Computed values

At the PBEsol on HSE06 geometries level, a N-for-O substitution next to a N-for-O substitution in HfO₂ (hafnium oxide) in Pca2₁ (charge +1, spin 1/2, on the O site with 3 Hf at a mean 2.10 Å and the O site with 3 Hf at a mean 2.10 Å, about C1 symmetry, nucleus: Hf with 6 O at 2.04 to 2.25 Å and 1 N at 2.35 Å, 3.2 Å from the atom with the most spin) (remark: the electron may be partly the host's own) shows an atomic spin population (Voronoi partitioning) of 0.038 electrons.
According to DD-PBE0 on HSE06 geometries, a Sr-for-La substitution next to an Y-for-La substitution in hexagonal lanthanum oxide in P-3m1 (charge 0, spin 1/2, about C1 symmetry, nucleus: La with 7 O at 2.36 to 2.73 Å, 2.66 Å from the atom with the most spin) (remark: a lower, rearranged state exists) has an atomic spin population (Voronoi partitioning) of -0.007 electrons.
According to DD-PBE0 on HSE06 geometries, S on a lattice site next to H in an interstitial position in c-silicon (charge 0, spin 1/2, about C3v symmetry, nucleus: Si with 4 Si at 2.35 to 2.37 Å, 3.81 Å from the atom with the most spin, mean of 6 alike) (remark: the cell is far too small for this state) has an atomic spin population (Voronoi partitioning) of 0.015 electrons.
At the DD-PBE0 on HSE06 geometries level, a Si-for-Al substitution next to a Zr-for-Al substitution in α-alumina (charge +1, spin 1/2, about C1 symmetry, nucleus: Si with 6 O at 1.69 to 1.91 Å, part of the defect, 3.31 Å from the atom with the most spin) (remark: this charge is never the stable one) shows an atomic spin population (Voronoi partitioning) of 0.010 electrons.
At the r2SCAN on HSE06 geometries level, a Mg-for-Si substitution next to a P-for-C substitution in 4H-silicon carbide (4H polytype, charge 0, spin 1/2, on the quasi-cubic site of C and the quasi-cubic site of Si, about Cs symmetry, nucleus: C with 3 Si at 1.85 to 1.88 Å and 1 Mg at 2.13 Å, with the most spin) shows an atomic spin population (Voronoi partitioning) of 0.505 electrons.
At the PBEsol on HSE06 geometries level, Y on Zr's site next to Y on Zr's site in HfZrO4 in Pc (polar orthorhombic phase, Hf and Zr in alternate (001) planes, charge -1, spin 1/2, about C1 symmetry, nucleus: Y with 8 O at 2.15 to 3.05 Å, part of the defect, 2.4 Å from the atom with the most spin) (remark: this charge is never the stable one) shows an atomic spin population (Voronoi partitioning) of -0.001 electrons.
At the HSE06 hybrid DFT level, Sn on Ga's site next to Zn on Ga's site in InGaZnO4 in P2/m (Ga and Zn ordered in rows, charge +1, spin 1/2, about C1 symmetry, nucleus: Sn with 5 O at 1.97 to 2.06 Å, part of the defect, 4.03 Å from the atom with the most spin) shows an atomic spin population (Voronoi partitioning) of 0.000 electrons.
At the r2SCAN on HSE06 geometries level, a B-for-Ga substitution next to the As vacancy in zinc-blende gallium arsenide (charge 0, spin 1/2, about Cs symmetry, nucleus: Ga with 3 As at 2.50 to 2.62 Å and 1 Ga at 2.86 Å, 4.15 Å from the atom with the most spin, mean of 2 alike) (remark: this charge is never the stable one) shows an atomic spin population (Voronoi partitioning) of 0.010 electrons.
According to DD-PBE0 on HSE06 geometries, a Ru-for-Ti substitution in rutile titanium dioxide (charge +3, spin 1/2, about Cs symmetry, nucleus: Ti with 6 O at 1.84 to 2.11 Å, 3.09 Å from the atom with the most spin, mean of 2 alike) has an atomic spin population (Voronoi partitioning) of 0.013 electrons.
At the r2SCAN on HSE06 geometries level, a C-for-N substitution next to a Zr-for-Al substitution in w-aluminum nitride (charge -1, spin 1/2, about Cs symmetry, nucleus: Zr with 4 N at 2.09 to 2.78 Å and 1 C at 2.14 Å, part of the defect and with the most spin) shows an atomic spin population (Voronoi partitioning) of 0.454 electrons.
At the r2SCAN on HSE06 geometries level, Pt on C's site in C in Fd-3m (charge +1, spin 1/2, about C3v symmetry, nucleus: Pt with 7 C at 1.86 to 2.52 Å, part of the defect, 1.86 Å from the atom with the most spin) shows an atomic spin population (Voronoi partitioning) of 0.225 electrons.
At the HSE06 hybrid DFT level, the P vacancy next to H in an interstitial position in zinc-blende gallium phosphide in F-43m (charge -1, spin 1/2, about Cs symmetry, nucleus: Ga with 1 H at 2.29 Å and 3 P at 2.39 to 2.40 Å, with the most spin) shows an atomic spin population (Voronoi partitioning) of 0.352 electrons, an atomic s spin population ρs (PAW sphere) of 0.152 electrons, a p-projected spin magnetization within the atom's PAW sphere of 0.182 electrons and an atomic d spin population ρd (PAW sphere) of -0.001 electrons.
At the DD-PBE0 on HSE06 geometries level, a Cl-for-O substitution next to a Sc-for-Zr substitution in m-zirconia (charge -1, spin 1/2, on the O site with 3 Zr at a mean 2.09 Å, about C1 symmetry, nucleus: Zr with 7 O at 2.05 to 2.30 Å, 3.29 Å from the atom with the most spin) shows an atomic spin population (Voronoi partitioning) of 0.027 electrons.
According to DD-PBE0 on HSE06 geometries, Ag on a lattice site in germanium-I (at the measured lattice, charge -2, spin 1/2, about Cs symmetry, nucleus: Ag with 4 Ge at 2.43 to 2.48 Å, part of the defect, 2.48 Å from the atom with the most spin) (remark: probably depends on the cell's size; sensitive to the k-mesh) has an atomic spin population (Voronoi partitioning) of 0.125 electrons.